formula, symmetry, system, functional, computed direct band gap [eV]
rhombohedral ScYB2O6, No. 148, biaxially strained by +3% in the (0001) plane, HSE03, 6.048